Simulation summary

CoPt₂NiSi₄ (Pm), at 3 GPa by PBEsol → volume 13 Å^3/atom
HfSeTe, two-dimensional structure, +3% biaxial strain in its plane by PBEsol → softest optical mode frequency at q = 0 (negative if unstable) 79.39 cm⁻¹
PbSrFeBiO6 (F-43m) by PBEsol (remark: not the ground state) → net spin moment 0.3 Bohr magnetons per atom
Pb4C3Ge (P-43m) by LDA → νH 0.298, longitudinal wave velocity of the polycrystalline aggregate 3.682 km/s, speed of sound (shear waves, polycrystal) 1.974 km/s, Debye temperature ΘD from the average sound velocity 238.7 K
LiCdF₃ (Pm3̄m) by r²SCAN (remark: without LO-TO splitting) → highest phonon wavenumber at q = 0 (without LO–TO splitting) 618 cm⁻¹
ordered CdSe₀.₅Te₀.₅ (P3m1) by Stillinger-Weber (force field) → isotropic shear modulus μ (Hill approximation) 24.31 GPa, VRH Young's modulus 62.29 GPa, C11 80.79 GPa, C12 32.24 GPa, C13 28.69 GPa, C33 86.10 GPa
GaVC₂ (R3m) by PBEsol → ρ_calc 4.961 g/cm3, mean distance to the closest neighbouring atom 1.906 angstrom, lattice parameter a 3.288 angstrom
MgSnSiO₅ (Amm2) by PBEsol → calculated E_gap 2.4 eV
ordered SnGe₁.₅Si₀.₅N₄ (Cm), +1% biaxial strain in the (001) plane by HSE06@PBE → calculated smallest valence-to-conduction band gap at the same k-point 2.224 eV
HfSnS₄ (Cm) by MACE-MPA-0 (machine-learned potential) → ΔHf -0.8 eV atom⁻¹
Hf2MoN3 (P-3m1) by PET-OMAD-S (machine-learned potential) → isotropic shear modulus μ (Hill approximation) 90.56 GPa, VRH Young's modulus 244.6 GPa, C11 382.6 GPa, C12 258.2 GPa, C13 185.9 GPa, C33 424.6 GPa
Co₃PdTe₄ (P2/m), -1.2% biaxial strain in the (100) plane by PBE (remark: doubtful) → lattice parameter a 5.479 angstrom, unit-cell parameter b 3.922 angstrom, lattice constant c 6.894 angstrom, ρ_calc 8.897 g/cm3, mean distance to the closest neighbouring atom 2.604 angstrom, shortest center-to-vertex distance in the Pd coordination polyhedron 2.725 angstrom